amorphous InZnO_x (In/Zn = 5/1), O atom (neighbours In at 2.05 Å (which has 5 O), In at 2.21 Å (6 O), In at 2.21 Å (5 O)), quenched structure 7, no defects, broadening of 1 eV, energy axis shifted so the ZnO peak matches experiment
functional: LAK with a full core hole on r²SCAN geometries
remark: not checked against measurements; a learned potential made the glass
σ_peak (O K-edge absorption, 1st of 4 peaks): 1.02 Mb
O K-edge absorption cross section at the 2nd of 4 peaks: 0.71 Mb
O K-edge XANES peak cross-section (peak 3 of 4): 0.57 Mb
cross section at the 4th of 4 maxima in the O K-edge XANES: 0.33 Mb

amorphous 3:1:1 indium-gallium-zinc oxide, O atom (neighbours In at 2.15 Å (which has 5 O), In at 2.17 Å (5 O), In at 2.27 Å (6 O), In at 2.38 Å (6 O); 2.65 Å from the defect) at an O vacancy (charge +2; the missing O was bonded to 4 In; nearest metals In at 2.2 Å, In at 2.4 Å, In at 2.5 Å, In at 2.8 Å and Zn at 3.3 Å), broadening width 1 eV, energies corrected to reproduce the experimental peak in ZnO
functional: r²SCAN with half a core hole
remark: not checked against measurements; a learned potential made the glass; includes a lasting rearrangement of the glass
σ_peak (O K-edge absorption, 1st of 2 peaks): 1.42 Mb
O K-edge absorption cross section at the 2nd of 2 peaks: 0.87 Mb

a-InGaZnO4 (low density, 4.75 g/cc), O atom (neighbours Ga at 1.87 Å (which has 4 O), In at 2.09 Å (6 O), In at 2.12 Å (5 O)), quenched structure 5, no defects, broadening of 1 eV, energy axis shifted so the ZnO peak matches experiment
functional: LAK with a full core hole on r²SCAN geometries
remark: not checked against measurements; a learned potential made the glass
σ_peak (O K-edge absorption, 1st of 3 peaks): 0.77 Mb
O K-edge absorption cross section at the 2nd of 3 peaks: 0.75 Mb
O K-edge XANES peak cross-section (peak 3 of 3): 0.88 Mb

amorphous InZnO_x (In/Zn = 1/1), O atom (neighbours Zn at 2.02 Å (which has 5 O), In at 2.17 Å (5 O), In at 2.18 Å (5 O), Zn at 2.29 Å (4 O); 2.66 Å from the defect) at an O vacancy (charge 0; the missing O was bonded to 2 In and 2 Zn; nearest metals In at 1.7 Å, In at 2.0 Å, Zn at 2.1 Å, Zn at 2.5 Å and In at 3.6 Å), broadening width 1 eV, energies corrected to reproduce the experimental peak in ZnO
functional: r²SCAN with half a core hole
remark: not checked against measurements; a learned potential made the glass
σ_peak (O K-edge absorption, 1st of 3 peaks): 1.00 Mb
O K-edge absorption cross section at the 2nd of 3 peaks: 0.94 Mb
O K-edge XANES peak cross-section (peak 3 of 3): 0.79 Mb

amorphous In-Ga oxide (In:Ga = 1:1), O atom (neighbours Ga at 1.89 Å (which has 4 O), Ga at 1.93 Å (4 O), Ga at 1.94 Å (4 O); 2.34 Å from the defect) at an O vacancy (charge 0; the missing O was bonded to 2 In and 2 Ga; nearest metals In at 2.0 Å, Ga at 2.0 Å, Ga at 2.4 Å, In at 2.9 Å and In at 3.4 Å), 1 eV broadening, energy scale calibrated to ZnO's measured peak
functional: r²SCAN with a full core hole
remark: not checked against measurements; a learned potential made the glass
σ_peak (O K-edge absorption, 1st of 3 peaks): 1.21 Mb
O K-edge absorption cross section at the 2nd of 3 peaks: 0.81 Mb
O K-edge XANES peak cross-section (peak 3 of 3): 0.45 Mb

amorphous In-Zn oxide (In:Zn = 1:2), O atom (neighbours Zn at 1.96 Å (which has 4 O), Zn at 2.01 Å (4 O), In at 2.12 Å (5 O), Zn at 2.28 Å (4 O)), defect-free, quenched sample 6, 1 eV broadening, energy scale calibrated to ZnO's measured peak
functional: r²SCAN with half a core hole
remark: not checked against measurements; a learned potential made the glass
cross-section at the top of the only O K-edge NEXAFS peak: 1.39 Mb

amorphous In-Ga-Zn oxide (In:Ga:Zn = 1:1:2), O atom (neighbours Zn at 1.88 Å (which has 4 O), Zn at 1.98 Å (4 O), Zn at 2.01 Å (4 O), In at 2.27 Å (5 O)), defect-free, quenched sample 7, 1 eV broadening, energy scale calibrated to ZnO's measured peak
functional: r²SCAN with a full core hole
remark: not checked against measurements; a learned potential made the glass
σ_peak (O K-edge absorption, 1st of 5 peaks): 1.01 Mb
O K-edge absorption cross section at the 2nd of 5 peaks: 0.82 Mb
O K-edge XANES peak cross-section (peak 3 of 5): 0.53 Mb
cross section at the 4th of 5 maxima in the O K-edge XANES: 0.61 Mb
cross section at the 5th of 5 maxima in the O K-edge XANES: 0.48 Mb

amorphous Ga-Zn oxide (Ga:Zn = 1:2), O atom (neighbours Ga at 1.88 Å (which has 4 O), Zn at 1.98 Å (4 O), Zn at 2.00 Å (4 O), Zn at 2.04 Å (4 O)), defect-free, quenched sample 6, 1 eV broadening, energy scale calibrated to ZnO's measured peak
functional: LAK with a full core hole on r²SCAN geometries
remark: not checked against measurements; a learned potential made the glass
σ_peak (O K-edge absorption, 1st of 3 peaks): 1.27 Mb
O K-edge absorption cross section at the 2nd of 3 peaks: 1.29 Mb
O K-edge XANES peak cross-section (peak 3 of 3): 0.38 Mb

amorphous GaZnO_x (Ga/Zn = 1/1), O atom (neighbours Ga at 1.91 Å (which has 5 O), Zn at 2.01 Å (5 O), Zn at 2.06 Å (4 O), Zn at 2.07 Å (4 O); 2.72 Å from the defect) at an O vacancy (charge 0; the missing O was bonded to 2 Ga and 1 Zn; nearest metals Ga at 1.5 Å, Ga at 1.6 Å, Zn at 2.3 Å, Zn at 3.3 Å and Ga at 3.6 Å), broadening width 1 eV, energies corrected to reproduce the experimental peak in ZnO
functional: r²SCAN with half a core hole
remark: not checked against measurements; a learned potential made the glass
σ_peak (O K-edge absorption, 1st of 3 peaks): 1.28 Mb
O K-edge absorption cross section at the 2nd of 3 peaks: 0.72 Mb
O K-edge XANES peak cross-section (peak 3 of 3): 0.86 Mb

amorphous GaZnO_x (Ga/Zn = 1/5), O atom (neighbours Ga at 1.89 Å (which has 4 O), Zn at 1.96 Å (4 O), Zn at 2.08 Å (5 O), Zn at 2.23 Å (4 O)), quenched structure 3, no defects, broadening of 1 eV, energy axis shifted so the ZnO peak matches experiment
functional: r²SCAN with half a core hole
remark: not checked against measurements; a learned potential made the glass
σ_peak (O K-edge absorption, 1st of 4 peaks): 1.32 Mb
O K-edge absorption cross section at the 2nd of 4 peaks: 1.36 Mb
O K-edge XANES peak cross-section (peak 3 of 4): 0.46 Mb
cross section at the 4th of 4 maxima in the O K-edge XANES: 0.51 Mb

amorphous 1:3:6 indium-gallium-zinc oxide, O atom (neighbours Ga at 1.81 Å (which has 4 O), Zn at 1.92 Å (4 O), Zn at 1.97 Å (4 O)), quenched structure 8, no defects, broadening of 1 eV, energy axis shifted so the ZnO peak matches experiment
functional: LAK with a full core hole on r²SCAN geometries
remark: not checked against measurements; a learned potential made the glass
σ_peak (O K-edge absorption, 1st of 4 peaks): 0.95 Mb
O K-edge absorption cross section at the 2nd of 4 peaks: 1.09 Mb
O K-edge XANES peak cross-section (peak 3 of 4): 0.38 Mb
cross section at the 4th of 4 maxima in the O K-edge XANES: 0.39 Mb

amorphous 4:2:3 indium-gallium-zinc oxide, O atom (of a hydroxyl; neighbours In at 2.17 Å (which has 5 O), In at 2.32 Å (6 O), In at 2.34 Å (6 O); H at 0.974 Å; 0.97 Å from the defect) at interstitial H (charge +1; as a hydroxyl; nearest metals Zn at 2.4 Å, In at 2.4 Å, In at 2.7 Å, In at 2.8 Å and In at 3.0 Å), broadening width 1 eV, energies corrected to reproduce the experimental peak in ZnO
functional: r²SCAN with half a core hole
remark: not checked against measurements; a learned potential made the glass
σ_peak (O K-edge absorption, 1st of 4 peaks): 0.75 Mb
O K-edge absorption cross section at the 2nd of 4 peaks: 1.20 Mb
O K-edge XANES peak cross-section (peak 3 of 4): 1.03 Mb
cross section at the 4th of 4 maxima in the O K-edge XANES: 0.48 Mb

amorphous InGaO_x (In/Ga = 1/5), O atom (neighbours Ga at 1.89 Å (which has 4 O), Ga at 1.95 Å (5 O), In at 2.31 Å (6 O), In at 2.57 Å (6 O)), quenched structure 7, no defects, broadening of 1 eV, energy axis shifted so the ZnO peak matches experiment
functional: LAK with a full core hole on r²SCAN geometries
remark: not checked against measurements; a learned potential made the glass
σ_peak (O K-edge absorption, 1st of 2 peaks): 1.31 Mb
O K-edge absorption cross section at the 2nd of 2 peaks: 0.68 Mb

amorphous 2:1:3 indium-gallium-zinc oxide, O atom (neighbours Ga at 1.81 Å (which has 4 O), Zn at 2.03 Å (4 O), In at 2.07 Å (5 O)), quenched structure 7, no defects, broadening of 1 eV, energy axis shifted so the ZnO peak matches experiment
functional: LAK with a full core hole on r²SCAN geometries
remark: not checked against measurements; a learned potential made the glass
σ_peak (O K-edge absorption, 1st of 3 peaks): 0.64 Mb
O K-edge absorption cross section at the 2nd of 3 peaks: 0.97 Mb
O K-edge XANES peak cross-section (peak 3 of 3): 0.72 Mb

amorphous InGaO_x (In/Ga = 1/2), O atom (neighbours Ga at 1.90 Å (which has 4 O), Ga at 2.02 Å (5 O), In at 2.04 Å (4 O); 3.97 Å from the defect) at an O vacancy (charge +2; the missing O was bonded to 3 Ga; nearest metals Ga at 2.1 Å, Ga at 2.4 Å, Ga at 2.5 Å, In at 3.2 Å and Ga at 3.3 Å), broadening width 1 eV, energies corrected to reproduce the experimental peak in ZnO
functional: r²SCAN with a full core hole
remark: not checked against measurements; a learned potential made the glass
σ_peak (O K-edge absorption, 1st of 4 peaks): 1.16 Mb
O K-edge absorption cross section at the 2nd of 4 peaks: 0.75 Mb
O K-edge XANES peak cross-section (peak 3 of 4): 0.56 Mb
cross section at the 4th of 4 maxima in the O K-edge XANES: 0.42 Mb

amorphous 4:1:1 indium-gallium-zinc oxide, O atom (neighbours Ga at 1.86 Å (which has 4 O), Zn at 2.02 Å (4 O), In at 2.24 Å (5 O), In at 2.43 Å (6 O); 2.14 Å from the defect) at an O vacancy (charge +2; the missing O was bonded to 2 In and 1 Ga; nearest metals In at 2.0 Å, Ga at 2.1 Å, In at 2.7 Å, Zn at 3.1 Å and Ga at 3.1 Å), broadening width 1 eV, energies corrected to reproduce the experimental peak in ZnO
functional: r²SCAN with a full core hole
remark: not checked against measurements; a learned potential made the glass
σ_peak (O K-edge absorption, 1st of 4 peaks): 0.98 Mb
O K-edge absorption cross section at the 2nd of 4 peaks: 0.95 Mb
O K-edge XANES peak cross-section (peak 3 of 4): 0.81 Mb
cross section at the 4th of 4 maxima in the O K-edge XANES: 0.38 Mb

a-Ga2O3, O atom (of a hydroxyl; neighbours Ga at 1.90 Å (which has 5 O), Ga at 2.10 Å (6 O); H at 0.973 Å; 0.97 Å from the defect) at interstitial H (charge +1; as a hydroxyl; nearest metals Ga at 2.3 Å, Ga at 2.6 Å, Ga at 2.7 Å, Ga at 2.7 Å and Ga at 2.9 Å), broadening width 1 eV, energies corrected to reproduce the experimental peak in ZnO
functional: r²SCAN with half a core hole
remark: not checked against measurements; a learned potential made the glass
σ_peak (O K-edge absorption, 1st of 2 peaks): 1.26 Mb
O K-edge absorption cross section at the 2nd of 2 peaks: 1.43 Mb

amorphous Ga-Zn oxide (Ga:Zn = 2:1), O atom (neighbours Ga at 1.89 Å (which has 4 O), Ga at 1.91 Å (4 O), Ga at 1.96 Å (5 O); 2.47 Å from the defect) at an O vacancy (charge +2; the missing O was bonded to 3 Ga; nearest metals Ga at 2.2 Å, Ga at 2.2 Å, Ga at 2.8 Å, Ga at 3.3 Å and Zn at 3.4 Å), 1 eV broadening, energy scale calibrated to ZnO's measured peak
functional: LAK with a full core hole on r²SCAN geometries
remark: not checked against measurements; a learned potential made the glass; includes a lasting rearrangement of the glass
σ_peak (O K-edge absorption, 1st of 3 peaks): 0.89 Mb
O K-edge absorption cross section at the 2nd of 3 peaks: 0.91 Mb
O K-edge XANES peak cross-section (peak 3 of 3): 0.66 Mb

amorphous 3:2:1 indium-gallium-zinc oxide, O atom (neighbours Ga at 1.81 Å (which has 4 O), Zn at 2.00 Å (4 O), In at 2.08 Å (5 O); 2.46 Å from the defect) at an O vacancy (charge +2; the missing O was bonded to 1 In, 1 Ga and 1 Zn; nearest metals In at 2.2 Å, Ga at 2.5 Å, Zn at 2.7 Å, Zn at 2.7 Å and In at 3.5 Å), broadening width 1 eV, energies corrected to reproduce the experimental peak in ZnO
functional: r²SCAN with half a core hole
remark: not checked against measurements; a learned potential made the glass
σ_peak (O K-edge absorption, 1st of 3 peaks): 0.91 Mb
O K-edge absorption cross section at the 2nd of 3 peaks: 0.87 Mb
O K-edge XANES peak cross-section (peak 3 of 3): 0.91 Mb

amorphous InZnO_x (In/Zn = 1/5), O atom (neighbours Zn at 1.97 Å (which has 4 O), Zn at 1.98 Å (5 O), Zn at 2.07 Å (4 O), In at 2.16 Å (5 O); 2.86 Å from the defect) at an O vacancy (charge +2; the missing O was bonded to 2 In and 2 Zn; nearest metals In at 1.8 Å, Zn at 2.2 Å, Zn at 2.5 Å, In at 2.9 Å and Zn at 3.2 Å), broadening width 1 eV, energies corrected to reproduce the experimental peak in ZnO
functional: r²SCAN with a full core hole
remark: not checked against measurements; a learned potential made the glass
σ_peak (O K-edge absorption, 1st of 5 peaks): 0.28 Mb
O K-edge absorption cross section at the 2nd of 5 peaks: 0.79 Mb
O K-edge XANES peak cross-section (peak 3 of 5): 0.77 Mb
cross section at the 4th of 5 maxima in the O K-edge XANES: 0.55 Mb
cross section at the 5th of 5 maxima in the O K-edge XANES: 0.47 Mb

amorphous In-Ga-Zn oxide (In:Ga:Zn = 2:2:1), O atom (neighbours Ga at 1.86 Å (which has 4 O), Ga at 1.90 Å (5 O), In at 2.14 Å (6 O)), defect-free, quenched sample 6, 1 eV broadening, energy scale calibrated to ZnO's measured peak
functional: r²SCAN with half a core hole
remark: not checked against measurements; a learned potential made the glass
σ_peak (O K-edge absorption, 1st of 3 peaks): 1.01 Mb
O K-edge absorption cross section at the 2nd of 3 peaks: 0.93 Mb
O K-edge XANES peak cross-section (peak 3 of 3): 0.89 Mb

amorphous InZnO_x (In/Zn = 1/3), O atom (neighbours Zn at 2.06 Å (which has 3 O), In at 2.12 Å (5 O), In at 2.17 Å (5 O), In at 2.33 Å (6 O); 2.72 Å from the defect) at an O vacancy (charge 0; the missing O was bonded to 1 In and 3 Zn; nearest metals Zn at 1.6 Å, Zn at 1.8 Å, Zn at 1.8 Å, In at 2.6 Å and Zn at 3.1 Å), broadening width 1 eV, energies corrected to reproduce the experimental peak in ZnO
functional: r²SCAN with half a core hole
remark: not checked against measurements; a learned potential made the glass
σ_peak (O K-edge absorption, 1st of 2 peaks): 1.38 Mb
O K-edge absorption cross section at the 2nd of 2 peaks: 0.81 Mb

amorphous In-Ga oxide (In:Ga = 2:1), mean spectrum of 64 random O atoms, defect-free, 1 eV broadening, energy scale calibrated to ZnO's measured peak
functional: r²SCAN with half a core hole
remark: not checked against measurements; a learned potential made the glass
σ_peak (O K-edge absorption, 1st of 2 peaks): 0.92 Mb
O K-edge absorption cross section at the 2nd of 2 peaks: 0.90 Mb

amorphous In-Zn oxide (In:Zn = 2:1), mean spectrum of 8 random O atoms, defect-free, quenched sample 7, 1 eV broadening, energy scale calibrated to ZnO's measured peak
functional: LAK with a full core hole on r²SCAN geometries
remark: not checked against measurements; a learned potential made the glass
σ_peak (O K-edge absorption, 1st of 2 peaks): 0.92 Mb
O K-edge absorption cross section at the 2nd of 2 peaks: 0.74 Mb